Formula, Case, Functional, Remark, Result
"thermal ALD of Mo on Mo(110) from MoO2(acac)2, then O2, then CH3OH", "doses: 10 Pa for 2 s then 100 Pa for 10 s then 100 Pa for 10 s, with 5 s purges, acac: acetylacetonate", a mean-field microkinetic model on rev-vdW-DF2 (worse than guessing on published processes), "this model missed its lab check; the model has no sink for the precursor's carbon, so any that stays limits growth; saturation is unsure, as dense layers rebuild the surface; no growth of Mo, with solid MoO2 favoured; that may be false, as this functional puts deposition too far uphill", net Mo growth per cycle (100 °C) 0.00 atoms/nm²; net Mo growth per cycle (200 °C) 0.00 atoms/nm²; net Mo growth per cycle (300 °C) 0.00 atoms/nm²; net Mo growth per cycle (400 °C) 0.00 atoms/nm²
MoO₂Br₂/Si₂H₆ thermal ALD of MoSi₂ (MoO₂Br₂ dosed first) on Si-terminated t-MoSi₂(112) (t = tetragonal), "doses: 10 Pa for 2 s then 100 Pa for 10 s, with 5 s purges", a mean-field microkinetic model on rev-vdW-DF2 (worse than guessing on published processes), "this model missed its lab check; some by-products' volatility is assumed; saturation is unsure, as dense layers rebuild the surface; no growth of MoSi2, with solid SiO2 favoured; that may be false, as this functional puts deposition too far uphill", net Mo growth per cycle (200 °C) 0.00 atoms/nm²; net Si growth per cycle (200 °C) 0.00 atoms/nm²; net Mo growth per cycle (400 °C) 0.00 atoms/nm²; net Si growth per cycle (400 °C) 0.00 atoms/nm²
"thermal-mode ALD of Mo₃Si, step 1 MoO₂Br₂, step 2 SiCl₄, step 3 H₂, on the Si-terminated Mo₃Si(110) growth surface", "doses: 10 Pa for 2 s then 100 Pa for 10 s then 100 Pa for 10 s, with 5 s purges", a mean-field microkinetic model on RPBE//rev-vdW-DF2 (worse than guessing on published processes), "this model missed its lab check; saturation is unsure, as dense layers rebuild the surface; self-limited growth, off the film's composition, with solid SiO2 favoured; not yet steady", net Mo growth per cycle (400 °C) 0.29 atoms/nm²; net Si growth per cycle (400 °C) -0.0061 atoms/nm²